Computed values

HSE06 ΔSCF on r2SCAN geometries predicts that the vacancy-H pair (V_{S}–H_{i}) in 2H-WS2 (P6_3/mmc) (2H polytype, at the measured lattice, charge +1, atom: S with 3 W at 2.39 to 2.41 Å, 4.0 Å from the defect) (remark: such values missed their lab check, which had only other elements) has a S 2p core-level shift relative to the perfect crystal of 0.55 eV.

PBEsol ΔSCF on r2SCAN geometries gives the vacancy-vacancy pair (VS–VS) in 2H-MoS2 (P6_3/mmc) (2H polytype, at the measured lattice, charge 0, atom: S with 3 Mo at 2.38 to 2.44 Å, 3.1 Å from the defect) (remark: such values missed their lab check, which had only other elements) a S 2p core-level shift relative to the perfect crystal of 0.06 eV.